PBE0-D3(BJ)//ωB97X-D3(BJ) gives the gas-phase dissociative electron attachment e⁻ + Zr(NHMe)(NMe2)3 → Zr(NHMe)(NMe2)2 + NMe2⁻ (remark: not checked against measurements) a thermochemical threshold energy at 0 K of 3.20 eV.